First-principles data

Within DFT (PBE), Al3Cu (space group Pm-3m) (remark: doubtful) is found to have a bulk modulus B_0 of 93 GPa.